First-principles data

Formula & Symmetry & Theory & Largest principal hole effective mass [m_0] & Density of states effective mass of holes [m_0] & Effective density of states for holes at T = 300 K [cm^-3] \\
\hline
Cu2HgSnTe2S2 & C2 & HSE06 + SOC & 0.95 & 0.58 & 1.1e+19 \\
tetradymite-type Bi$_{2}$Te$_{2}$Se & - & HSE06 + SOC & 0.61 & 1.6 & 5.2e+19 \\
AuSb$_{2}$O$_{6}$ & P2$_{1}$/c & HSE06 & 10 & 5.4 & 3.2e+20 \\
Cr$_{2}$TiS$_{4}$ & C2/m & HSE06 & 2.0 & 1.7 & 5.5e+19 \\
AgHg$_{2}$InSe$_{4}$ & Cm & HSE06 + SOC & 1.7 & 0.58 & 1.1e+19 \\
BiSb$_{3}$Te$_{6}$ & Cm & HSE06 + SOC & 0.29 & 0.49 & 8.7e+18 \\
CrWN2 & Amm2 & HSE06 & 0.72 & 0.17 & 1.7e+18 \\
Ag6SiO4(SO4) & I41/amd & HSE06 + SOC & 1.4 & 1.2 & 3.4e+19 \\
tetradymite (Bi$_{2}$Te$_{2}$S) & R-3m & HSE06 + SOC & 0.65 & 0.45 & 7.5e+18 \\